Simulation summary

Al2Ga2Ag3CuTe8 [C2] by GW (G0W0@r2SCAN) => calculated band gap 0.95 eV
In4Al2NP5 [Pm], neutral Al-on-P antisite (site 1 of 5), 24-atom cell, from the pure elements by DFT-HSE06 (remark: doubtful: it includes the strain energy of another functional's geometry) => formation energy 3.92 eV